Computed values

1. CH$_3$CH$_2$OH adsorbed on the (0001) surface of Ru precovered with 3.1 Me-amd per nm², 1.59 nm² cell, Me-amd: N,N'-dimethylacetamidinate: RPBE//rev-vdW-DF2 (remark: the same calculation in rev-vdW-DF2 missed its lab check on clean surfaces; the clean surface's cell may differ in width; it binds differently on the clean surface) change in adsorbate binding energy from the clean surface (positive = weakened, negative = strengthened) 0.81 eV
2. AlH3(N(CH3)3) adsorbed on Al/Ni-terminated NiAl(110) precovered with 2.4 dmap per nm², 1.64 nm² cell, dmap: 1-dimethylamino-2-propoxide: r²SCAN+rVV10//rev-vdW-DF2 (remark: the same calculation in rev-vdW-DF2 missed its lab check on clean surfaces; the layer has a lower arrangement that the search missed; the clean surface's cell may differ in width) change in adsorbate binding energy from the clean surface (positive = weakened, negative = strengthened) 0.26 eV
3. CH$_2$OH on the hfac-covered Ir(111) surface (1.9 hfac nm⁻²), 1.61 nm² cell, hfac: hexafluoroacetylacetonate: rev-vdW-DF2 (remark: this method missed its lab check on clean surfaces; the clean surface's cell may differ in width) change in adsorbate binding energy from the clean surface (positive = weakened, negative = strengthened) 0.02 eV
4. NH$_2$NH(ads) on Rh(111) precovered with cyclopentadienyl (Cp) groups at 1.9 per nm², 1.57 nm² cell: rev-vdW-DF2 (remark: this method missed its lab check on clean surfaces; the clean surface's cell may differ in width) change in adsorbate binding energy from the clean surface (positive = weakened, negative = strengthened) 0.33 eV
5. SiH3Cl adsorbed on Si-terminated Mo3Si(110) precovered with 17.7 Mo per nm², 1.35 nm² cell: rev-vdW-DF2 (remark: this method missed its lab check on clean surfaces; an adsorbed state may be short-lived; it may split as it lands; it binds differently on the clean surface) change in adsorbate binding energy from the clean surface (positive = weakened, negative = strengthened) 0.73 eV
6. NH$_2$NH on C$_6$H$_6$-precovered Mo(110) (1.7 C$_6$H$_6$/nm²), 1.75 nm² cell: rev-vdW-DF2 (remark: this method missed its lab check on clean surfaces; the clean surface's cell may differ in width) change in adsorbate binding energy from the clean surface (positive = weakened, negative = strengthened) 0.30 eV
7. AlH(CH$_3$)/IrAl(110) adsorption system (Al/Ir-terminated, 7.8 CH$_3$/nm² preadsorbed), 1.02 nm² cell: r²SCAN+rVV10//rev-vdW-DF2 (remark: the same calculation in rev-vdW-DF2 missed its lab check on clean surfaces; the surface itself rearranges; the layer rearranges into a higher form than its reference, and a lower one may exist; a bond is so stretched that an adsorbate may be little more than its pieces) change in adsorbate binding energy from the clean surface (positive = weakened, negative = strengthened) 1.96 eV
8. SiH$_2$I$_2$ adsorbed on the N(CH$_3$)$_2$-precovered Si-terminated NbSi$_2$(10$\bar{1}$2) surface (3.9 N(CH$_3$)$_2$/nm²), 1.53 nm² cell: optB88-vdW//rev-vdW-DF2 (remark: the same calculation in rev-vdW-DF2 missed its lab check on clean surfaces; an adsorbed state may be short-lived; it may split as it lands; an adsorbate has partly split; it binds differently on the clean surface) change in adsorbate binding energy from the clean surface (positive = weakened, negative = strengthened) 0.99 eV